Relaxed structures from a DFT study of a recoiling Mo atom in MoS2; 2H polytype, bonded to 6 S, 150-atom cell at 0 K, at r2SCAN+rVV10's lattice, 31° from pointing at a bonded neighbour, on a line that passes 1.2 Å from the S atom 2.1 Å ahead

They can include metastable forms, forms that only their symmetry keeps from distorting, and reference structures, such as a clean host or a free molecule. Many lattices were held, and may come from another functional. Learned potentials proposed many of the starting structures, and made any amorphous part.

A supercell after a recoil (50 Mo and 100 S atoms), relaxed in r2SCAN:
150
Lattice="6.3464 5.4961 -12.4355 1.5866 8.2442 12.4355 15.8659 0 0" pbc="T T T"
S 7.557 6.088 -11.274
S 20.6 6.429 -10.98
Mo 7.993 4.585 -9.504
Mo 11.16 4.656 -9.508
Mo 14.339 4.652 -9.473
Mo 12.777 7.415 -9.482
Mo 17.493 4.63 -9.44
Mo 20.659 4.62 -9.417
Mo 19.108 7.309 -9.434
Mo 15.925 7.392 -9.449
S 7.962 6.579 -8.189
S 11.153 6.504 -7.974
S 6.425 3.746 -7.89
S 15.901 3.729 -7.898
S 19.073 3.709 -7.877
S 9.603 3.756 -7.929
S 12.737 3.75 -7.939
S 20.644 6.418 -7.893
S 14.326 6.478 -7.914
S 17.486 6.459 -7.889
S 4.826 4.66 -4.815
S 7.994 4.659 -4.818
S 11.167 4.662 -4.821
S 14.34 4.67 -4.824
S 17.525 4.672 -4.815
S 6.411 7.41 -4.831
S 9.581 7.409 -4.829
S 12.757 7.416 -4.82
S 15.933 7.419 -4.816
S 19.104 7.413 -4.825
S 7.995 10.157 -4.832
S 11.174 10.165 -4.818
S 14.343 10.171 -4.806
S 17.516 10.166 -4.815
S 20.692 10.161 -4.829
Mo 6.412 3.748 -3.253
Mo 9.584 3.749 -3.262
Mo 12.756 3.746 -3.27
Mo 3.237 3.764 -3.252
Mo 15.927 3.759 -3.273
Mo 4.826 6.501 -3.273
Mo 7.997 6.496 -3.271
Mo 11.169 6.495 -3.271
Mo 14.344 6.5 -3.269
Mo 17.521 6.508 -3.263
Mo 6.41 9.242 -3.276
Mo 9.582 9.242 -3.274
Mo 12.757 9.244 -3.262
Mo 15.932 9.248 -3.261
Mo 19.108 9.247 -3.271
S 6.422 1.928 -1.68
S 9.591 1.922 -1.702
S 12.751 1.917 -1.71
S 15.916 1.94 -1.712
S 3.17 1.951 -1.652
S 4.835 4.684 -1.711
S 8.003 4.672 -1.709
S 11.174 4.665 -1.713
S 14.336 4.67 -1.719
S 17.513 4.673 -1.713
S 6.413 7.416 -1.719
S 9.582 7.412 -1.72
S 12.754 7.409 -1.714
S 15.927 7.417 -1.711
S 19.112 7.422 -1.715
S 7.994 10.154 -1.722
S 11.164 10.153 -1.712
S 14.344 10.152 -1.702
S 17.523 10.158 -1.709
S 20.694 10.158 -1.717
Mo 1.84 2.528 0.57
S 16.027 3.924 1.17
S 3.426 4.028 1.265
S 4.82 1.02 1.395
S 8.01 0.991 1.411
S 11.147 0.96 1.444
S 9.631 3.731 1.441
S 12.812 3.677 1.437
S 6.498 3.763 1.426
S 11.195 6.463 1.434
S 14.365 6.497 1.409
S 17.572 6.601 1.368
S 12.768 9.227 1.412
S 15.943 9.254 1.405
S 19.13 9.252 1.437
S 7.937 11.878 1.447
S 11.182 11.934 1.396
S 14.352 11.983 1.397
S 17.517 11.975 1.42
S 4.902 6.548 1.455
S 8.039 6.492 1.462
S 6.431 9.222 1.467
S 9.597 9.209 1.454
S 20.674 11.951 1.453
Mo 3.211 2.011 2.888
Mo 14.417 4.643 2.94
Mo 17.601 4.755 2.865
Mo 15.965 7.418 2.947
Mo 11.23 4.629 2.983
Mo 4.914 4.687 2.985
Mo 8.053 4.654 3.002
Mo 6.456 7.413 3.027
Mo 9.628 7.388 3.006
Mo 12.781 7.401 2.963
Mo 19.13 7.43 2.985
Mo 8.01 10.12 3.025
Mo 11.197 10.138 2.977
Mo 20.694 10.133 3.012
Mo 14.352 10.153 2.957
Mo 17.519 10.153 2.978
S 16.003 3.682 4.286
S 6.453 3.723 4.539
S 9.641 3.725 4.545
S 12.864 3.706 4.509
S 3.252 3.761 4.456
S 11.231 6.461 4.538
S 14.383 6.463 4.485
S 17.538 6.49 4.506
S 12.787 9.227 4.523
S 15.93 9.234 4.515
S 4.854 6.492 4.558
S 8.051 6.478 4.567
S 6.424 9.234 4.585
S 9.631 9.224 4.558
S 19.096 9.239 4.55
S 3.239 7.413 7.619
S 9.578 7.416 7.638
S 12.753 7.412 7.62
S 15.925 7.413 7.612
S 11.161 10.157 7.628
S 14.339 10.156 7.617
S 17.512 10.158 7.622
S 6.416 7.432 7.652
S 7.981 10.148 7.654
S 4.828 10.154 7.667
Mo 1.644 6.491 9.162
Mo 4.824 6.496 9.178
Mo 7.998 6.497 9.196
Mo 11.172 6.497 9.18
Mo 14.343 6.494 9.168
Mo 3.216 9.237 9.184
Mo 6.408 9.243 9.232
Mo 9.583 9.245 9.195
Mo 12.754 9.243 9.175
Mo 15.919 9.239 9.173
S 3.222 7.392 10.716
S 9.591 7.41 10.744
S 12.762 7.411 10.729
S 15.924 7.404 10.724
S 6.405 7.395 10.756

A supercell after a recoil (50 Mo and 100 S atoms), relaxed in r2SCAN:
150
Lattice="6.3464 5.4961 -12.4355 1.5866 8.2442 12.4355 15.8659 0 0" pbc="T T T"
Mo 7.996 4.63 -9.474
Mo 11.179 4.649 -9.489
Mo 14.342 4.648 -9.48
Mo 17.498 4.64 -9.459
Mo 9.62 7.378 -9.466
Mo 12.77 7.4 -9.488
Mo 15.922 7.398 -9.471
Mo 20.683 4.632 -9.429
Mo 19.063 7.368 -9.379
S 8.047 6.47 -7.98
S 6.428 3.741 -7.917
S 9.593 3.724 -7.932
S 12.754 3.731 -7.932
S 15.913 3.726 -7.914
S 19.082 3.707 -7.907
S 11.201 6.472 -7.933
S 14.336 6.481 -7.924
S 17.451 6.457 -7.89
S 20.486 6.351 -7.747
S 4.815 4.656 -4.775
S 7.995 4.657 -4.791
S 11.173 4.654 -4.786
S 14.34 4.657 -4.779
S 17.516 4.66 -4.765
S 6.404 7.404 -4.781
S 9.581 7.404 -4.789
S 12.758 7.403 -4.784
S 15.934 7.4 -4.772
S 19.094 7.404 -4.767
S 14.345 10.148 -4.786
S 17.517 10.148 -4.778
S 7.995 10.158 -4.775
S 11.169 10.153 -4.784
S 20.684 10.154 -4.77
Mo 3.237 3.737 -3.214
Mo 6.411 3.739 -3.234
Mo 9.583 3.739 -3.237
Mo 12.755 3.738 -3.224
Mo 15.925 3.745 -3.226
Mo 4.82 6.487 -3.223
Mo 7.996 6.487 -3.235
Mo 11.169 6.487 -3.234
Mo 14.342 6.488 -3.223
Mo 17.513 6.488 -3.206
Mo 6.409 9.235 -3.225
Mo 9.584 9.235 -3.231
Mo 12.756 9.236 -3.233
Mo 15.928 9.236 -3.226
Mo 19.1 9.236 -3.218
S 3.253 1.903 -1.671
S 6.417 1.907 -1.684
S 9.579 1.909 -1.683
S 12.745 1.912 -1.664
S 4.831 4.654 -1.672
S 7.998 4.654 -1.684
S 11.164 4.655 -1.68
S 14.34 4.657 -1.669
S 6.413 7.401 -1.675
S 9.582 7.401 -1.681
S 12.751 7.405 -1.678
S 15.921 7.41 -1.667
S 19.105 7.406 -1.662
S 7.999 10.149 -1.673
S 11.171 10.15 -1.679
S 14.339 10.155 -1.68
S 17.511 10.157 -1.672
S 20.689 10.151 -1.668
S 15.939 1.935 -1.648
S 17.501 4.642 -1.65
Mo 16.623 3.11 1.245
S 3.183 3.719 1.349
S 1.692 0.997 1.365
S 4.846 0.984 1.393
S 8.007 0.986 1.401
S 11.184 0.986 1.444
S 6.416 3.747 1.406
S 9.613 3.737 1.414
S 14.395 6.423 1.415
S 4.824 6.488 1.42
S 8.008 6.487 1.406
S 11.192 6.463 1.409
S 17.509 6.467 1.446
S 6.412 9.232 1.413
S 9.59 9.227 1.406
S 12.774 9.214 1.394
S 15.934 9.226 1.409
S 19.101 9.23 1.41
S 7.981 11.98 1.422
S 11.175 11.969 1.398
S 14.35 11.975 1.397
S 17.516 11.977 1.405
S 20.691 11.988 1.427
S 14.389 1.029 1.497
S 12.832 3.693 1.463
Mo 11.188 10.135 2.947
Mo 4.821 4.649 2.964
Mo 11.2 4.648 2.975
Mo 14.425 4.647 3.012
Mo 8.011 4.656 2.955
Mo 6.419 7.399 2.962
Mo 9.599 7.395 2.957
Mo 12.777 7.385 2.951
Mo 15.933 7.406 2.975
Mo 19.109 7.413 2.979
Mo 8.004 10.146 2.962
Mo 14.346 10.144 2.951
Mo 17.514 10.148 2.961
Mo 20.683 10.141 2.962
S 15.529 2.475 3.128
Mo 17.577 4.703 3.062
S 3.278 3.704 4.543
S 6.418 3.742 4.502
S 9.595 3.742 4.514
S 4.835 6.477 4.515
S 8.012 6.484 4.51
S 11.189 6.486 4.511
S 14.347 6.495 4.527
S 6.419 9.231 4.515
S 9.6 9.23 4.506
S 12.765 9.221 4.502
S 15.923 9.246 4.515
S 19.105 9.246 4.52
S 12.775 3.734 4.56
S 17.527 6.58 4.575
S 16.017 3.9 4.688
S 6.408 7.402 7.648
S 9.586 7.4 7.645
S 11.176 10.15 7.646
S 7.996 10.152 7.644
S 3.234 7.411 7.665
S 12.761 7.402 7.657
S 15.928 7.413 7.671
S 14.351 10.148 7.663
S 4.819 10.154 7.662
S 17.514 10.15 7.676
Mo 1.649 6.492 9.217
Mo 4.825 6.488 9.208
Mo 7.997 6.487 9.199
Mo 11.169 6.488 9.205
Mo 14.342 6.49 9.219
Mo 3.242 9.239 9.225
Mo 6.414 9.234 9.203
Mo 9.585 9.235 9.196
Mo 12.757 9.236 9.209
Mo 15.928 9.239 9.233
S 3.241 7.401 10.768
S 6.415 7.402 10.755
S 9.581 7.406 10.752
S 12.749 7.406 10.764
S 15.926 7.403 10.775
